Simulation summary

| crystal | symmetry | theory | result |
|---|---|---|---|
| YScSb2 | R-3m | r2SCAN+rVV10 | reflectance (450 nm) 41 %; reflectance (550 nm) 42 %; reflectance (633 nm) 42 %; reflectance (650 nm) 42 % |
| AuRh2Hf | P4/mmm, No. 123 | r²SCAN | net magnetic moment 0.10 μB/atom |
| Ga2Au4ScY | R-3m, No. 166 | r²SCAN | permittivity at 633 nm (ε1) -13; permittivity at 633 nm (ε2) 13 |
| TiRuSn | Pnma | r²SCAN | plasma frequency 3.10 eV; rms Fermi velocity 3.83 ×10⁵ m/s; resistivity times mean free path 20.4 ×10⁻¹⁶ Ω m²; lowest plasma frequency 2.47 eV; highest plasma frequency 3.85 eV; resistivity times mean free path along best axis 13.4 ×10⁻¹⁶ Ω m² |
| NpUAc2N6 | Fm-3m, No. 225 | HSE | calculated band gap 1.66 eV |
| La2RuRh3Ge4 | P-4m2 | r²SCAN | shear modulus 72.8 GPa; Young's modulus 183 GPa; Poisson ratio 0.26; density 8.69 g/cm³; hydrostatic bulk modulus 125 GPa; universal anisotropy index 0.28 |
| NiCo2 | C2/m, No. 12 | r²SCAN | nearest neighbours (Co–Co) 2.45 Å; nearest neighbours (Co–Ni) 2.46 Å |
| UPtIn | P-62m | r²SCAN | nearest neighbours (Pt–In) 2.78 Å; nearest neighbours (U–Pt) 3.06 Å |
| ZnZrSi | Pnma, No. 62 | r²SCAN | nearest neighbours (Zn–Si) 2.45 Å; nearest neighbours (Zr–Si) 2.78 Å |
| CoKCs2Cl6 | Immm, No. 71 | r2SCAN+U+rVV10 | net magnetic moment 0.00 μB/atom |
| Y4CICl4 | C2/m | r2SCAN+rVV10 | states at Fermi level with spin-orbit coupling 0.40 per eV per atom |
| La2MgZn4Ge3 | P-4m2 | r²SCAN | states at the Fermi level 0.25 per eV per atom |